At the ωB97M-V//ωB97X-D3(BJ) level, the gas-phase reaction SiCl(CH3)3 + Si(CH3)(OSiH3)3 → Si(CH3)4 + SiCl(OSiH3)3 (second reactant: a molecular model of a methyl; surface modeled: a low-k organosilicate) (remark: another of the model's groups binds in the highest saddle, which may lie too low) shows a ratio of the Eckart tunneling-corrected to the uncorrected rate constant for the highest TS at 100 °C of 1, a ratio of the Eckart tunneling-corrected to the uncorrected rate constant for the highest TS at 200 °C of 1, a ratio of the Eckart tunneling-corrected to the uncorrected rate constant for the highest TS at 300 °C of 1 and a ratio of the Eckart tunneling-corrected to the uncorrected rate constant for the highest TS at 400 °C of 1.

According to B3LYP-D4/C-PCM, the cleavage of the Ge–H bond in the germanium cluster model Ge(GeH3)2(OH)–H by HF in aqueous solution (3 further explicit waters, etchant at 1 mol/L, direct path with no adduct) (remark: this method missed its lab check; ωB97M-V's barriers for Ge and SiGe are far above those from measured etch rates) has a Gibbs free energy at 25 °C of the upper point relative to the lower point (points taken from the ωB97M-V barrier) of 122.8 kJ/mol.

At the RPBE//r2SCAN+rVV10 level, the removal of one surface atom as SiF4(g) on α-cristobalite SiO2(101) with 4.9 single silanols per nm², after replacing 3.7 OH per nm² by F (1.63 nm² cell) (remark: not checked against measurements; an upper bound) shows a removal energy at the easiest site found, with any ligands taken from the surface of 10.20 eV.

According to scalar-relativistic LDA, an isolated pair of neutral F and Br atoms (lowest electronic state found, relative to the separate atoms) (remark: not checked against measurements) has an interaction potential at an internuclear distance of 1 Å of 38.71 eV, an interaction potential at an internuclear distance of 1.1 Å of 20.04 eV, an interaction potential at an internuclear distance of 1.2 Å of 9.188 eV, an interaction potential at an internuclear distance of 1.3 Å of 2.903 eV, an interaction potential at an internuclear distance of 1.4 Å of -0.683 eV and an interaction potential at an internuclear distance of 1.5 Å of -2.652 eV.

At the r2SCAN with semicore states level, an O atom (bonded to 2 In and 1 Ga at 1.89 to 2.23 Å) in amorphous oxide with a metal composition of In:Ga:Zn = 2:1:3 (defect-free, quenched sample 2) (remark: such values missed their lab check; a learned potential made the glass) shows an electric quadrupole coupling constant C_Q of the O-17 nucleus of 4.98 MHz.

According to r2SCAN+rVV10, the polar Pca2₁ phase of HfO2 with 6.25 cat.% Y and compensating vacancies on 1.56% of O sites ((111) film at +1% biaxial strain, one quasi-random Hf30Y2O63 cell, single domain, axis 1 the long one and 3 along the polarization as counted from fluorite) (remark: not checked against measurements) has a piezoelectric stress constant e33 of -1.24 C m⁻², a piezoelectric stress constant e31 of -1.68 C m⁻², a piezoelectric stress constant e32 of -1.44 C m⁻², a piezoelectric stress constant e15 of -0.26 C m⁻² and a piezoelectric stress constant e24 of 0.60 C m⁻².

According to r2SCAN+rVV10, a short-circuited capacitor of tetragonal P4mm KNbO3(001) with Ir-terminated IrAl(001) electrodes (17 cation planes thick, ending in KO, CsCl-type IrAl strained to fit the film, abrupt single-domain model) (remark: not checked against measurements) has a minimum in-plane principal strain applied to the electrode to match the film (positive for tension) of -6.1 % and a highest eigenvalue of the in-plane strain tensor of the electrode matched to the film (tension positive) of -6.1 %.

At the RPBE level, the point defect Ga(Co) in cubic cobalt monosilicide (P213) (remark: not checked against measurements; may not be converged with the cell's size) shows a formation energy above that of the most favorable Ga site, at the Co-rich extreme where the formation energy of a native defect falls to zero of 3.84 eV, a formation energy above that of the most favorable Ga site, at the Si-rich extreme where the formation energy of a native defect falls to zero of 0.39 eV and a formation energy above that of the most favorable Ga site, for chemical potentials at the middle of their allowed range of 2.12 eV.

At the r2SCAN level, an O atom (bonded to 2 Ga and 1 Zn at 1.84 to 1.99 Å) in amorphous Ga-Zn oxide (Ga:Zn = 2:1) (defect-free, quenched sample 1) (remark: such values missed their lab check; a learned potential made the glass) shows an electric quadrupole coupling constant C_Q of the O-17 nucleus of 5.51 MHz and a η (EFG) of 0.55.

At the PBE0-D3(BJ) level, the gas-phase reaction [CaH2]2 → 2 CaH2 (remark: not checked against measurements) shows a dissociation enthalpy (T = 298 K) of 227.7 kJ/mol and a molar reaction entropy Δ_rS_m at 298 K and 1 bar of 158 J/(mol K).

At the r2SCAN level, an O atom (bonded to 3 In and 1 Ga; 3.97 Å from the defect) at an O vacancy (charge 0; the missing O was bonded to 3 In and 1 Ga; nearest metals In at 2.0 Å, Ga at 2.0 Å, In at 2.2 Å, In at 2.5 Å and Zn at 3.5 Å) in InGaZnO4 (amorphous, low density, 4.75 g/cm³) (remark: not checked against measurements; a learned potential made the glass; with the core hole its sign may differ) shows an O 1s binding energy shift without final-state effects, relative to the O average in the defect-free film of -0.39 eV and an O 1s BE shift (initial state only, same atom, defective minus pristine) of -0.09 eV.

At the rev-vdW-DF2//r2SCAN+rVV10 level, the etch step (*N)3Si(NH2) + HF(g) → (*N)3SiF + NH3(g) (HF replacing NH2, with a neighbouring group of the surface as the proton's relay) on (10-10)-oriented β-Si3N4 covered by NH2 and NH species at respective areal densities of 4.5 and 4.5 per nm² (1.32 nm² cell) (remark: r2SCAN+rVV10 missed its lab check on barriers; a higher saddle may lie on the way; the saddle covers only part of the step) shows an activation energy from the adsorbed state of 0.61 eV, a saddle-point energy relative to the separated-reactant asymptote of -0.26 eV and a reverse barrier height measured from the adsorbed product state of 1.14 eV.

At the rev-vdW-DF2//r2SCAN+rVV10 level, the reaction Ge2H6 → GeH3* + GeH3* on bare Ge(100) slab with buckled Ge–Ge dimers in p(2×2) periodicity (1.28 nm² cell) (remark: r2SCAN+rVV10 missed its lab check on barriers; a lower path may exist) shows an activation barrier from the adsorbed state of 0.87 eV and a ΔE‡ relative to the separated reactants of 0.38 eV.

According to LDA, polar orthorhombic (Pca21) HfO2 with Si on 9.38% of the cation sites (stress-free, one quasi-random Hf29Si3O64 cell, single domain, axis 1 the long one and 3 along the polarization as counted from fluorite) (remark: not checked against measurements) has a piezoelectric stress constant e33 of -2.25 C m⁻², a piezoelectric stress constant e31 of -1.97 C m⁻², a piezoelectric stress constant e32 of -1.53 C m⁻², a piezoelectric stress constant e15 of -0.63 C m⁻² and a piezoelectric stress constant e24 of 1.31 C m⁻².

According to transition-state theory on rev-vdW-DF2//r2SCAN+rVV10, the reaction AlH3(NMe3) → AlH2(NMe3)* + H* (AlH3(NMe3) = trihydrido(trimethylamine)aluminium) at a full inhibitor layer of aniline (bound by aniline → C6H6N* + ½ H2; 1.9 per nm²) on clean ruthenium (0001) surface (1.57 nm² cell, gas at 10 Pa) (remark: not checked against measurements; with estimated vibrations) has an Arrhenius Ea of the reaction from the adsorbed state at 250 °C of 0.21 eV, a log10 of the forward rate constant from the adsorbed state (s⁻¹) at 250 °C of 11.1 and a lg of the reactive collision probability at the surface at 250 °C of 0.0.

According to ωB97M-V//ωB97X-D3(BJ), the gas-phase dissociation Mo(NtBu)(OH)2 → Mo(OH)2 + NtBu (remark: not checked against measurements; a ground state's spin is unsure) has a bond strength (BDE, 0 K) of 4.74 eV.

At the harmonic transition-state theory on rev-vdW-DF2 level, decomposition of adsorbed CHOH to adsorbed CH and adsorbed OH on the Co(0001) surface (remark: this method missed its lab check on barriers) shows a log10 of the forward rate coefficient in s⁻¹ at 200 °C of 6.9, a log10 of the forward rate coefficient in s⁻¹ at 300 °C of 8.0, a log10 of the forward rate coefficient in s⁻¹ at 400 °C of 8.8 and a log10 of the reverse rate coefficient in s⁻¹ per surface site at 300 °C, for unit coverages of the reacting species of -0.6.

According to r2SCAN ΔSCF on r2SCAN+rVV10 geometries, a surface Ti atom (bonded to 5 N, and to Cl of the adsorbate; 0.1 Å below the adsorbate-free surface's top heavy atom; one of 5 alike) beside intact adsorbed Si2Cl6 on bare TiN(100) (coverage 0.86 per nm²) (remark: its lab check passed, but had no case like this; partly dissociated, with a bond stretched by over 18%) has a Ti 2p3/2 chemical shift referenced to the substrate's own Ti 2p3/2 line of 0.23 eV, a Ti 2p3/2 initial-state shift vs. the substrate line of 0.31 eV and a Ti 2p3/2 XPS shift due to final-state effects, measured from the substrate's own peak of -0.08 eV.

At the r2SCAN level, an In atom (with a share of the trapped electrons; neighbours O at 2.08, 2.19 and 2.37 Å; nearest metal Ga at 2.71 Å; 2.96 Å from the defect) at an O vacancy holding one H (charge -1; as H on metal; the missing O was bonded to 1 In and 2 Ga; nearest metals Ga at 1.8 Å, Ga at 2.0 Å, Ga at 2.8 Å, In at 3.0 Å and Zn at 3.3 Å) in amorphous In-Ga-Zn oxide (In:Ga:Zn = 1:3:2) (remark: a learned potential made the glass; metals trap two of the electrons, and in HSE06 such forms are almost never as stable as charge +1; includes a lasting rearrangement of the glass) shows a number of s electrons gained within the atom's sphere on introducing the defect of 0.28.

According to r2SCAN+rVV10, a free-standing (011) film of 6 cation layers cut from polar orthorhombic (Pca21) Hf0.5Zr0.5O2 (polar axis c, Hf and Zr in alternate planes, with 3 H2O taken up on each face and 1 × (H⁺ taken off on the positive face and H⁺ added on the negative face) per 37 Å² cell) (remark: not checked against measurements) has a mean Bader charge of H2O bound to no cations (at the polarization's negative face) of 0.00 e, an average length of the bond from H2O to its 1 coordinating metal ion at the negative polar termination of 2.28 Å and a Bader charge averaged over H2O species bonded to 1 cation at the surface with negative bound charge of 0.01 e.

According to HSE06 at r2SCAN's lattice, the F(O)-B(Si) associate in zircon-type hafnium silicate (charge 0, Cs symmetry) has an average distance between the defect B atom and 3 neighboring O atoms of 1.392 Å and a minimum F-Hf bond distance at the defect site of 2.078 Å.

According to r2SCAN, an O atom (neighbours Zn at 1.89 Å (which has 3 O), Ga at 1.89 Å (3 O), Zn at 2.08 Å (4 O), Zn at 2.10 Å (4 O); 2.57 Å from the defect) at an O vacancy (charge +1; the missing O was bonded to 1 Ga and 2 Zn; nearest metals Ga at 1.8 Å, Zn at 1.9 Å, Zn at 2.6 Å, Zn at 2.8 Å and Zn at 2.9 Å) in a-GaZnO (Ga:Zn = 1:5) (remark: a learned potential made the glass; this form is never the stable one in HSE06) has a s contribution to the local spin moment in the PAW sphere of 0.007 electrons and a np↑ − np↓ within the atomic PAW sphere of 0.046 electrons.

At the rev-vdW-DF2 level, loss of one O atom from adsorbed OSiO to the surface, forming SiO* and O*, on Si-terminated Mo3Si(110) (remark: not checked against measurements) shows an energy of reaction with all species adsorbed separately of 0.51 eV.

At the ωB97M-V//ωB97X-D3(BJ) level, gaseous ReCl (name: rhenium monochloride) shows a Re(6s) character of the attached electron's orbital at the anion's equilibrium geometry of 78 %, a Re(5d) character of the attached electron's orbital at the anion's equilibrium geometry of 15 %, a fraction of the relaxed anion's excess-electron orbital outside the occupied free-atom shells of 4 % and an rms radius of the added electron's orbital at the anion equilibrium geometry of 2.1 Å.